First-principles data

[WC] Y2RuCo(110) surface [Fm-3m, No. 225], 7.1 Å thick film: total magnetic moment per atom = 0.26 μ_B/atom
[r2SCAN-L] Co2Ag2Cu3 [C2/m, No. 12]: total magnetic moment per atom = 0.47 μ_B/atom
[HSE06] RbCrSe2(11-20) surface [P-3m1, No. 164], 3.8 Å thick film: total magnetic moment per atom = 0.75 μ_B/atom
[AM05] NiAgF2(11-20) surface [R-3m, No. 166], 7.3 Å thick film: total magnetic moment per atom = 0.46 μ_B/atom
[r2SCAN] Mn2Ni4Au2N [I4/mmm, No. 139] (remark: not the ground state): total magnetic moment per atom = 1.00 μ_B/atom
[TASK] CrRh6Pd [P4/mmm] (remark: doubtful): total magnetic moment per atom = 0.02 μ_B/atom
[HISS] NiRe2O8 [P-3m1, No. 164]: total magnetic moment per atom = 0.18 μ_B/atom
[LDA] MnFe2Ni3(101) surface [P4/mmm, No. 123], 4.8 Å thick film: total magnetic moment per atom = 1.80 μ_B/atom
[PBEsol] Ti2WCo3Ge3(010) surface [Amm2, No. 38], 15.7 Å thick film: total magnetic moment per atom = 0.14 μ_B/atom
[HSE06] KCoCl3, (10-10) film, about 12 Å thick (on the ordered crystal's own axes), with Na for the outermost K: total magnetic moment per atom = 0.60 μ_B/atom
[BEEF-vdW] EuH2(001) surface [Pnma, No. 62], 13.8 Å thick film: total magnetic moment per atom = 2.33 μ_B/atom
[r2SCAN] Mn3Ga2Al2, (100) film, about 8 Å thick (on the ordered crystal's own axes), with Sn for the outermost Al: total magnetic moment per atom = 1.34 μ_B/atom